Simulation summary

At the r2SCAN+rVV10, harmonic level, Cu2OsTeTi8 in C2/m (element: Cu) shows an RMS displacement of Cu along one axis at 298 K (r2SCAN) of 0.108 Å.